DFT results

Crystal, Space group, System, Functional, Calculated energy band gap [eV]
ZrPtS2Se2, -, "free-standing 2D crystal, uniaxial Δa/a0 = +3%, with a the shortest lattice vector", r2SCAN, 0.84
ordered In0.5Al0.5P0.75Sb0.25, "Cmm2, #35", -, PBE, 0.38